Computed values

Calculations on SrCaPd2Al4Si2 [C2] (-1.2% biaxial strain in the (100) plane) with HSE06 yield a calculated E_gap of 0.00 eV. With LDA, we obtain for triclinic C₆H₈I₄Hg₂N₂ [P-1, #2] (at 4 gigapascals) a calculated E_gap of 1.53 eV. With HSE06, we obtain for orthorhombic In₈As₃Sb₅ [C222, #21] (uniaxial [100] strain of -2.4%) a calculated E_gap of 0.00 eV. With r²SCAN, we obtain for monoclinic MgCdZnSe₂S [P2₁, #4] a calculated E_gap of 2.16 eV. With BEEF-vdW, we obtain for monoclinic disilver carbonate (uniaxial [100] strain of +0.75%) a calculated E_gap of 0.61 eV. When unstrained Ag2CO3 (monoclinic, P21/m) is measured, the band gap is 2.5 eV. Calculations on monoclinic Cs₂PbZn₂S₄ [C2/m, #12] (biaxially strained by -0.8% in the (001) plane) with LDA yield a calculated E_gap of 1.48 eV. Calculations on orthorhombic Y₄BSeS₂ [Cmmm, #65] with HISS yield a calculated E_gap of 0.00 eV. With HSE06, we obtain for Sr2LuInTe4 [P2/m] a calculated E_gap of 0.39 eV. Calculations on cubic Ta₇Ir [Pm-3, #200] with HSE06 yield a calculated E_gap of 0.00 eV. With LDA+SOC, we obtain for tetragonal MnNiAl₂ [P4/mmm, #123] a calculated E_gap of 0.00 eV. With MS0, we obtain for rhombohedral Cd₃ZnS₄ [R-3m, #166] a calculated E_gap of 0.50 eV. With HSE06+D3, we obtain for rhombohedral YOI (yttrium oxide iodide) [R-3m, #166] a calculated E_gap of 3.20 eV. With HSE06, we obtain for trigonal Mg₃Cd₃Se₂Te₄ [P3m1, #156] a calculated E_gap of 1.75 eV. With HSE06, we obtain for monoclinic PbGe₇SeTe₇ [Cm, #8] (uniaxial [100] strain of -3%) (remark: doubtful: the cell's symmetry or starting geometry may have kept it from a lower structure) a calculated E_gap of 0.68 eV. With SCAN0, we obtain for tetragonal LiAg₂TaSe₄ [I-4, #82] (uniaxial [100] strain of -4.5%) a calculated E_gap of 2.88 eV. Calculations on WAlSe4 [Pmmm] with HSE06 yield a calculated E_gap of 0.00 eV. Calculations on hexagonal CrSn₂ [P6₂22, #180] with PBEsol+DMFT yield a calculated E_gap of 0.00 eV. Calculations on C2H4O2SSe [Pc] (at 1.5 GPa) with rev-vdW-DF2 yield a calculated E_gap of 2.84 eV. With PBEsol, we obtain for hexagonal Zr₃Ti₃CoSeS [P-6, #174] a calculated E_gap of 0.00 eV. With SOGGA11-X, we obtain for trigonal InGa₂Al₃As₆ [P3m1, #156] a calculated E_gap of 3.12 eV. Calculations on Ti₂GaN MAX phase with PBEsol yield a calculated E_gap of 0.00 eV. Calculations on monoclinic TiAu₆Sn [C2/m, #12] (+2.25% (001) biaxial strain, out-of-plane dimension fixed) with PBEsol yield a calculated E_gap of 0.00 eV. With r²SCAN, we obtain for monoclinic Rb₂Ga₂As₂O [C2/m, #12] (in the Rb₂In₂As₂O lattice) a calculated E_gap of 0.64 eV. With r²SCAN, we obtain for Ca2MnBiO6 [C2/m] a calculated E_gap of 0.00 eV.